{"formula": "C1 Si3", "sg": "P4̄m2, #115", "xc": "PET-OMat-S (machine-learned potential)", "formation energy from the elements [eV atom⁻¹]": 0.2}
{"formula": "PbBi2HfO6", "sg": "Pmm2", "xc": "DFT-r2SCAN", "remark": "doubtful", "direction-averaged hole mass m_h (harmonic mean) [m0]": 1.165}